First-principles data

compound & system & functional & atomic-sphere-projected spin magnetic moment of the magnesium at 4.12 fs into the trajectory [μ_B] & atomic-sphere-projected spin magnetic moment of the magnesium at 8.49 fs into the trajectory [μ_B] & atomic-sphere-projected spin magnetic moment of the magnesium at 12.36 fs into the trajectory [μ_B] & atomic-sphere-projected spin magnetic moment of the magnesium at 17.23 fs into the trajectory [μ_B] & atomic-sphere-projected spin magnetic moment of the magnesium at 21.49 fs into the trajectory [μ_B] & atomic-sphere-projected spin magnetic moment of the magnesium at 27.23 fs into the trajectory [μ_B] \\
\hline
hydroxylated MgO(111), with 13.1 bridging OH per nm² & recoil ejection of Mg from the surface, PKA: Mg with 6 Mg–O bonds to the surface, depth from topmost atom: 2.02 Å, E$_{PKA}$ = 22.13 eV, direction: outward normal, cell: 0.91 nm², temperature: 0 K, one trajectory & r²SCAN molecular dynamics & 0.00 & 0.00 & 0.00 & 0.00 & 0.00 & 0.00 \\